DFT results

gaseous AlF (10 Pa diluted in 100 Pa N2) was studied in unimolecular rate theory on ωB97M(2)//PBE0-D3(BJ) (remark: the same calculation in ωB97M-V missed its lab check on main-group rates), where its log k upper limit (base 10, k in s⁻¹) for total one-step unimolecular decomposition at 100 °C equals -86.7, its log k upper limit (base 10, k in s⁻¹) for total one-step unimolecular decomposition at 200 °C equals -66.9, its log k upper limit (base 10, k in s⁻¹) for total one-step unimolecular decomposition at 300 °C equals -54.1 and its log k upper limit (base 10, k in s⁻¹) for total one-step unimolecular decomposition at 400 °C equals -45.1. Within unimolecular rate theory on ωB97M-V//PBE0-D3(BJ), gaseous WCl5 (10 Pa diluted in 100 Pa N2) (remark: this method missed its lab check on main-group rates; spin-orbit coupling is treated only roughly) is found to have a log k upper limit (base 10, k in s⁻¹) for total one-step unimolecular decomposition at 100 °C of -18.8, a log k upper limit (base 10, k in s⁻¹) for total one-step unimolecular decomposition at 200 °C of -11.3, a log k upper limit (base 10, k in s⁻¹) for total one-step unimolecular decomposition at 300 °C of -6.5, a log k upper limit (base 10, k in s⁻¹) for total one-step unimolecular decomposition at 400 °C of -3.3 and a temperature where the upper bound to the summed rate of one-step unimolecular decomposition pathways equals 0.01 s⁻¹ of 460 °C. Within unimolecular rate theory on CCSD(T)//PBE0-D3(BJ), gaseous MoO2F (10 Pa diluted in 100 Pa N2) (remark: the same calculation in ωB97M-V missed its lab check on main-group rates; a large T1 diagnostic) is found to have a log k upper limit (base 10, k in s⁻¹) for total one-step unimolecular decomposition at 100 °C of -64.8, a log k upper limit (base 10, k in s⁻¹) for total one-step unimolecular decomposition at 200 °C of -48.4, a log k upper limit (base 10, k in s⁻¹) for total one-step unimolecular decomposition at 300 °C of -37.7 and a log k upper limit (base 10, k in s⁻¹) for total one-step unimolecular decomposition at 400 °C of -30.2. gaseous AlH(CH3)F (10 Pa in 100 Pa of N2) was studied in unimolecular rate theory on r²SCAN-D4//PBE0-D3(BJ) (remark: the same calculation in ωB97M-V missed its lab check on main-group rates), where its log k upper limit (base 10, k in s⁻¹) for total one-step unimolecular decomposition at 100 °C equals -27.9, its log k upper limit (base 10, k in s⁻¹) for total one-step unimolecular decomposition at 200 °C equals -18.6, its log k upper limit (base 10, k in s⁻¹) for total one-step unimolecular decomposition at 300 °C equals -12.6, its log k upper limit (base 10, k in s⁻¹) for total one-step unimolecular decomposition at 400 °C equals -8.6 and its temperature where the upper bound to the summed rate of one-step unimolecular decomposition pathways equals 0.01 s⁻¹ equals 680 °C. gaseous MoHCp(CO)3 (10 Pa diluted in 100 Pa N2) was studied in unimolecular rate theory on r²SCAN-D4//PBE0-D3(BJ) (remark: the same calculation in ωB97M-V missed its lab check on main-group rates; a ground state's spin is unsure), where its log k upper limit (base 10, k in s⁻¹) for total one-step unimolecular decomposition at 100 °C equals -15.1, its log k upper limit (base 10, k in s⁻¹) for total one-step unimolecular decomposition at 200 °C equals -8.1, its log k upper limit (base 10, k in s⁻¹) for total one-step unimolecular decomposition at 300 °C equals -3.6, its log k upper limit (base 10, k in s⁻¹) for total one-step unimolecular decomposition at 400 °C equals -0.4 and its temperature where the upper bound to the summed rate of one-step unimolecular decomposition pathways equals 0.01 s⁻¹ equals 345 °C. gaseous Hdmap (10 Pa in 100 Pa of N2, Hdmap: 1-dimethylamino-2-propanol) was studied in unimolecular rate theory on ωB97M-V//PBE0-D3(BJ) (remark: this method missed its lab check on main-group rates; faster routes may be missing), where its log k upper limit (base 10, k in s⁻¹) for total one-step unimolecular decomposition at 100 °C equals -24.8, its log k upper limit (base 10, k in s⁻¹) for total one-step unimolecular decomposition at 200 °C equals -15.4, its log k upper limit (base 10, k in s⁻¹) for total one-step unimolecular decomposition at 300 °C equals -9.0, its log k upper limit (base 10, k in s⁻¹) for total one-step unimolecular decomposition at 400 °C equals -4.5 and its temperature where the upper bound to the summed rate of one-step unimolecular decomposition pathways equals 0.01 s⁻¹ equals 475 °C. Within unimolecular rate theory on ωB97M-V//PBE0-D3(BJ), gaseous vtms (10 Pa in 100 Pa of N2, vtms: vinyltrimethylsilane, SiC5H12) (remark: this method missed its lab check on main-group rates; faster routes may be missing) is found to have a log k upper limit (base 10, k in s⁻¹) for total one-step unimolecular decomposition at 100 °C of -35.2, a log k upper limit (base 10, k in s⁻¹) for total one-step unimolecular decomposition at 200 °C of -23.8, a log k upper limit (base 10, k in s⁻¹) for total one-step unimolecular decomposition at 300 °C of -16.4, a log k upper limit (base 10, k in s⁻¹) for total one-step unimolecular decomposition at 400 °C of -11.1 and a temperature where the upper bound to the summed rate of one-step unimolecular decomposition pathways equals 0.01 s⁻¹ of 700 °C. gaseous WO2Cl (10 Pa in 100 Pa of N2) was studied in unimolecular rate theory on ωB97M-V//PBE0-D3(BJ) (remark: this method missed its lab check on main-group rates; spin-contaminated), where its log k upper limit (base 10, k in s⁻¹) for total one-step unimolecular decomposition at 100 °C equals -51.7, its log k upper limit (base 10, k in s⁻¹) for total one-step unimolecular decomposition at 200 °C equals -38.1, its log k upper limit (base 10, k in s⁻¹) for total one-step unimolecular decomposition at 300 °C equals -29.3 and its log k upper limit (base 10, k in s⁻¹) for total one-step unimolecular decomposition at 400 °C equals -23.1.